First-principles data

Crystal; Space group; Theory; Result
PtNiCa2P2; Pmc2_1; DFT (r2SCAN); "elastic modulus c44 75.1 GPa; elastic modulus c55 44.8 GPa; elastic modulus c66 26.9 GPa"
In4Mg5; I4/mmm; DFT (r2SCAN); "elastic modulus c11 66.7 GPa; elastic modulus c12 37.1 GPa; elastic modulus c13 31.3 GPa; elastic modulus c33 79.8 GPa; elastic modulus c44 14.0 GPa; elastic modulus c66 10.3 GPa"
ScCrV2O6; P1; r2SCAN+U; "elastic modulus c11 343 GPa; elastic modulus c12 166 GPa; elastic modulus c13 149 GPa; elastic modulus c22 331 GPa; elastic modulus c23 151 GPa; elastic modulus c33 312 GPa"
Ta2MgSr3O9; P-3m1; DFT (r2SCAN); "elastic modulus c11 282 GPa; elastic modulus c12 91.0 GPa; elastic modulus c13 90.4 GPa; elastic modulus c33 288 GPa; elastic modulus c44 92.2 GPa; elastic modulus c14 1.9 GPa"
Mg3Rh2PdIn3; P-62m; DFT (r2SCAN); "elastic modulus c11 167 GPa; elastic modulus c12 87.7 GPa; elastic modulus c13 74.0 GPa; elastic modulus c33 128 GPa; elastic modulus c44 42.9 GPa"
AlNiFeMn; F-43m; DFT (r2SCAN); "elastic modulus c11 242 GPa; elastic modulus c12 131 GPa; elastic modulus c44 142 GPa"
CaZrWO6; P-31c; DFT (r2SCAN); "elastic modulus c11 264 GPa; elastic modulus c12 135 GPa; elastic modulus c13 58.7 GPa; elastic modulus c33 104 GPa; elastic modulus c44 45.3 GPa; elastic modulus c15 11.7 GPa"
CaNi2P4O14; P1; r2SCAN+U; "elastic modulus c11 163 GPa; elastic modulus c12 47.3 GPa; elastic modulus c13 37.5 GPa; elastic modulus c22 83.7 GPa; elastic modulus c23 38.0 GPa; elastic modulus c33 156 GPa"